With r2SCAN, we obtain for cubic yttrium silver titanium oxide YAg3Ti4O12 (space group Im-3, cubic) a single-crystal elastic constant C11 of 320 GPa, a single-crystal elastic constant C12 of 160 GPa and a single-crystal elastic constant C44 of 97.7 GPa.
With r2SCAN+rVV10, we obtain for monoclinic potassium manganese neptunium selenide KMnNpSe3 (space group P2_1/m, monoclinic) a neptunium 5f band centre (filled states only, valence band top at zero) of -0.87 eV, a Se 4p electron count per atom (filled states) of 4.8 and a selenium 4p band centre (filled states only, valence band top at zero) of -3.20 eV.
Calculations on tetragonal Rb2NiBr4Cl2 (space group I4/mmm, tetragonal) with r2SCAN+U+rVV10 yield a Ni 3d partial density of states at the Fermi level per eV per Ni atom of 0.17, a Br 4p partial density of states at the Fermi level per eV per Br atom of 0.59 and a Cl 3p partial density of states at the Fermi level per eV per Cl atom of 0.12.
With r2SCAN, we obtain for Nb6W5Al (space group Immm) an average Bader volume of Nb of 14.8 Å³, an average Bader volume of W of 19.9 Å³ and an average Bader volume of Al of 13.7 Å³.